{"compound": "surface decomposition of AlH(CH3)I* to Al(CH3)I* + H* on the Al termination of Al3Ta(110)", "method": "optB88-vdW//rev-vdW-DF2", "remark": "this method puts whole depositions too far uphill", "reaction energy at infinite separation of the adsorbed species [eV]": 0.65}
{"compound": "amorphous SrTiO3", "system": "reaction Ti-O + H2O → Ti-OH + H-O of one molecule with one Ti-O bond, at one 1.83 Å bond picked as typical, with the attacked Ti bonded to 5 O, and the leaving O to 2 Ti and 2 Sr at angles of 90°, 94° and 129° to the bond", "method": "r2SCAN+rVV10", "remark": "this method missed its lab check on reaction energies; a learned potential made the glass; other bonds change too; the search is unsure in glasses with a metal; the attacked bond doesn't fully break", "overall reaction energy from the free gas molecule and guest-free glass to the product (negative if downhill) [eV]": -0.23}
{"compound": "surface decomposition of CH3CN* to CH2CN* + H* on the Si termination of CoSi2(111)", "method": "rev-vdW-DF2", "remark": "not checked against measurements", "reaction energy at infinite separation of the adsorbed species [eV]": 0.53}
{"compound": "surface reaction cyclo[C(CH2CH3)(SiCl3)CHCHCHCH](ads) → EtCp(ads) + SiCl3(ads) on Si-terminated IrSi(011) (b < a < c setting)", "method": "rev-vdW-DF2", "remark": "not checked against measurements", "reaction energy at infinite separation of the adsorbed species [eV]": -0.93}
{"compound": "amorphous SiO2 surface bearing 4.1 OH groups per nm²", "system": "reaction [C2H3O2]* + Mo(NtBu)2(NMe2)2 → NMe2* + [C2H3O2]Mo(NtBu)2(NMe2) (Mo(NtBu)2(NMe2)2 = bis(tert-butylimido)bis(dimethylamido)molybdenum) at a full inhibitor layer of acetic acid (bound by AcOH + OH* → C2H3O2* + H2O; 3.4 per nm²), less one molecule per cell,, 1.45 nm² cell", "method": "rev-vdW-DF2//r2SCAN+rVV10", "remark": "not checked against measurements; one patch of a glass that a learned potential made; the separated products may be too high; the slab has a lower form", "reaction energy to the fully separated products, referenced to the separated reactants [eV]": -0.02}
{"compound": "elementary step Mo(CO)* + * → Mo* + CO* on Mo(110)", "method": "r2SCAN+rVV10//rev-vdW-DF2", "remark": "this method puts whole depositions too far uphill", "reaction energy at infinite separation of the adsorbed species [eV]": 0.17}
{"compound": "reaction Ni(EtCp)2* → Ni(cyclo[C(CHCH3)CHCHCHCH])(EtCp)* + H* on Ni-terminated δ-Ni2Si(100) (axes b < a < c)", "method": "optB88-vdW//rev-vdW-DF2", "remark": "this method puts whole depositions too far uphill", "reaction energy at infinite separation of the adsorbed species [eV]": -2.10}
{"compound": "the reaction CH3C(C)O* → CH2C(C)O* + H* on Ru(10-15)", "method": "RPBE//rev-vdW-DF2", "remark": "not checked against measurements", "reaction energy at infinite separation of the adsorbed species [eV]": -0.30}
{"compound": "dissociation of adsorbed Ti(NH)Br into adsorbed Ti(NH) and Br on the N/Ti-terminated TiN(100) surface", "method": "optB88-vdW//rev-vdW-DF2", "remark": "this method puts whole depositions too far uphill", "reaction energy at infinite separation of the adsorbed species [eV]": 1.38}
{"compound": "hydroxylated monoclinic ZrO2(-111) facet bearing 4.5 bridging OH groups per square nanometer", "system": "reaction O-H* + Hf(NMe2)4 → O-Hf(NMe2)3* + HNMe2 (Hf(NMe2)4 = tetrakis(dimethylamido)hafnium) at a full inhibitor layer of butanal (bound by butanal + H* → C4H9O*; 3.0 per nm²), less one molecule per cell,, 1.33 nm² cell", "method": "ωB97M-V//r2SCAN+rVV10", "remark": "not checked against measurements", "ΔEr for forming the adsorbed products from the non-interacting reactants [eV]": -2.44}
{"compound": "Si40O40N18C10H14 model of amorphous SiOCN with 11 at.% hydrogen", "system": "reaction Si-C + NH3 → Si-NH2 + H-C of one molecule with one Si-C bond, at one 1.84 Å bond picked as typical, with the attacked Si bonded to 1 O and 3 C, and the leaving C to 2 H and 2 Si at angles of 105°, 109° and 114° to the bond", "method": "PBE0-D3(BJ) on r2SCAN+rVV10 geometries", "remark": "the same calculation in r2SCAN+rVV10 missed its lab check on reaction energies; the glass is a bond-switching model", "overall reaction energy from the free gas molecule and guest-free glass to the product (negative if downhill) [eV]": 0.51}
{"compound": "dissociation of adsorbed CH3CH2CH3 into adsorbed CH3CH2CH2 and H on the Ni/Si-terminated NiSi(111) surface", "method": "optB88-vdW//rev-vdW-DF2", "remark": "not checked against measurements", "reaction energy at infinite separation of the adsorbed species [eV]": -0.85}
{"compound": "amorphous MoO3 surface bearing 4.1 OH groups per square nanometer, a model of the native oxide on Mo metal", "system": "reaction [C6H5N]H* + MoO2Cl2 → [C6H5N]MoO2Cl* + HCl at a full inhibitor layer of aniline (bound by aniline + OH* → C6H6N* + H2O; 2.7 per nm²), less one molecule per cell,, 1.46 nm² cell", "method": "HSE06-D3(BJ)//r2SCAN+rVV10", "remark": "not checked against measurements; one patch of a glass that a learned potential made", "ΔEr for forming the adsorbed products from the non-interacting reactants [eV]": 0.04, "reaction energy to the fully separated products, referenced to the separated reactants [eV]": 0.42}
{"compound": "F-terminated rutile GeO2(110) with terminal and bridging fluorine densities of 5.6 and 5.6 nm⁻², respectively", "system": "etch step *GeF + *O + HF(g) + H2O(g) → *GeF-F + *O-H + H2O(g) (HF splitting its H-F bond over GeF and O, with H2O as the proton's relay), 1.07 nm² cell", "method": "RPBE//r2SCAN+rVV10", "remark": "not checked against measurements; other bonds change too; sensitive to the slab's thickness", "energy of the separated products relative to the separated reactants [eV]": 0.55, "reaction energy from the separated reactants to the adsorbed products, before desorption [eV]": 0.92, "desorption energy (E_des) of the gas-phase product [eV]": -0.38}
{"compound": "the reaction HCOOH* → HCO* + OH* on Rh(111) precovered with 6.0 CO per nm²", "system": "1.01 nm² cell", "method": "r2SCAN+rVV10//rev-vdW-DF2", "remark": "not checked against measurements; the slab's lower magnetic state isn't used", "reaction energy at infinite separation of the adsorbed species [eV]": -0.01}
{"compound": "reaction CH3C(CH2)C(CH3)CH3* → dmbd* + H* on Ru/Si-terminated CsCl-type RuSi(110)", "system": "dmbd: 2,3-dimethylbutadiene", "method": "optB88-vdW//rev-vdW-DF2", "remark": "not checked against measurements", "reaction energy at infinite separation of the adsorbed species [eV]": 0.04}